{"compound": "monoclinic MgB12C2", "method": "DFT-r2SCAN", "√⟨u²⟩ per Cartesian component for Mg at 298 K [Å]": 0.076, "√⟨u²⟩ per Cartesian component for B at 298 K [Å]": 0.055, "√⟨u²⟩ per Cartesian component for C at 298 K [Å]": 0.052}
{"compound": "triclinic SrCu(SO4)2", "space_group": "P-1, triclinic", "method": "DFT-r2SCAN", "√⟨u²⟩ per Cartesian component for Sr at 298 K [Å]": 0.114, "√⟨u²⟩ per Cartesian component for Cu at 298 K [Å]": 0.094, "√⟨u²⟩ per Cartesian component for S at 298 K [Å]": 0.084, "√⟨u²⟩ per Cartesian component for O at 298 K [Å]": 0.109}
{"compound": "tetragonal In2Se3", "space_group": "I4_1md, tetragonal", "method": "r2SCAN+rVV10", "√⟨u²⟩ per Cartesian component for In at 298 K [Å]": 0.157, "√⟨u²⟩ per Cartesian component for Se at 298 K [Å]": 0.179}
{"compound": "orthorhombic GaSCl", "space_group": "Pmn2_1, orthorhombic", "method": "r2SCAN+rVV10", "√⟨u²⟩ per Cartesian component for Ga at 298 K [Å]": 0.110, "√⟨u²⟩ per Cartesian component for S at 298 K [Å]": 0.107, "√⟨u²⟩ per Cartesian component for Cl at 298 K [Å]": 0.149}